According to r2SCAN, an In atom (bonded to 5 O; 2.65 Å from the defect) at interstitial H (charge +1; as a hydroxyl; nearest metals Ga at 2.5 Å, Ga at 2.6 Å, In at 2.6 Å, Ga at 2.9 Å and Zn at 3.1 Å) in amorphous InGaZnO4 (remark: not checked against measurements; a learned potential made the glass; without the cell's charged background, about 0.2 eV higher per unit of positive charge; with the core hole its sign may differ) has an In 1s XPS binding energy shift (initial-state approximation) referenced to the mean of all In sites in the defect-free film of 0.21 eV and an In 1s BE shift (initial state only, same atom, defective minus pristine) of 0.55 eV.